DFT results

At the DD-RSH-CAM level, the Bi_As defect in AlAs (remark: not converged with the cell's size) shows an emission width at 300 K (electron capture at charge +1) of 0.27 eV.
According to DFT-HSE06, the W_i defect in cubic SrTiO3 (Δμi = 0 for all elements, relative to the elemental phases) (remark: a lower state may be missing; a hybrid suits this metal reservoir poorly; not checked against measurements) has a formation energy with Fermi level at valence band top (charge +5) of -7.09 eV, a formation energy with Fermi level at valence band top (charge +4) of -4.30 eV, a formation energy with Fermi level at valence band top (charge +1) of 4.83 eV and a formation energy with Fermi level at valence band top (charge 0) of 8.12 eV.
According to DFT-r2SCAN, F on O's site in a stack of amorphous HfO2 between TiN(111) electrodes with 5.2 more O per nm² (at interface 1, 1.9 Å away from the last atomic plane of the electrode, bonded to 1×Hf and 3×Ti, 8.6×10¹³ cm⁻²) (remark: one site in one model; the defect moves or rebonds away from this site) has a length of the F atom's shortest bond, to Hf of 2.13 Å.
According to PBEsol on r²SCAN geometries, Pb on Pd's site in amorphous Pd78Cu6Si16 (mean over sites) (remark: not checked against measurements; a learned potential made the glass; only 2 sites gave a value; sites were chosen for an easy hop of the host's atom) has a binding energy to a neighbouring Pd vacancy (positive if they attract) of 0.28 eV and a barrier to hop into a neighbouring Pd vacancy of 0.55 eV.